First-principles data

formula & case & functional & remark & result \\
\hline
unsupported (101) nanosheet comprising 5 cationic layers of t-HfO$_{2}$ (P42/nmc) & indexed on a 3.6 × 3.6 × 5.2 Å cell, with 1 HCl taken up on each face per 45 Å² cell & r²SCAN+rVV10 & not checked against measurements & mean bond length of OH bound to 2 cations (at the surface) 2.22 Å; mean Bader charge of OH bound to 2 cations (at the surface) -0.71 e \\
polar o-phase (Pca21) Hf$_{0.5}$Zr$_{0.5}$O$_{2}$ (001) film with 6 layers of metal ions and vacuum on both sides & polar axis c, Hf and Zr in alternate planes, 1×2 cell, with 3 × (OH⁻ added on the positive face and H⁺ added on the negative face) per 53 Å² cell & r²SCAN+rVV10 & not checked against measurements & mean bond length of OH bound to 2 cations (at the polarization's positive face) 2.20 Å; mean Bader charge of OH bound to 2 cations (at the polarization's positive face) -0.69 e \\
a free-standing (001) film of 8 cation layers cut from polar orthorhombic (Pca21) ZrO2 & polar axis c, with 2 H2O taken up on each face and 1 × (H⁺ taken off on the positive face and H⁺ added on the negative face) per 27 Å² cell & r²SCAN+rVV10 & not checked against measurements & mean bond length of OH bound to 2 cations (at the polarization's negative face) 2.20 Å; mean Bader charge of OH bound to 2 cations (at the polarization's negative face) -0.69 e; mean bond length of H2O bound to 1 cation (at the polarization's negative face) 2.28 Å; mean Bader charge of H2O bound to 1 cation (at the polarization's negative face) -0.02 e \\